AlB2-type zirconium diboride in P6/mmm by MS2 => density of states within about 0.4 eV of the Fermi level 0.103 states/eV per atom
trigonal AuNi2 in P-3m1 by DFT (PBEsol) => density 13.43 g/cm³, mean distance to the nearest neighbour 2.490 Å, lattice constant a 2.688 Å, lattice constant c 6.208 Å, mean distance from Au to its 12 nearest neighbours 2.688 Å